Simulation summary

When cubic FrCsPb2F6 (Fm-3m, no. 225) is calculated with PBEsol+SOC (remark: doubtful: it includes the strain energy of another functional's geometry), the mixing enthalpy with respect to Pm-3m FrPbF3 and Pm-3m CsPbF3 is 0.116 meV atom⁻¹.